Simulation summary

ScCo5P3 (space group Pnma) / r²SCAN / K0 215 GPa
K2NiF4-type Ca2GeO4 / r²SCAN / K0 156 GPa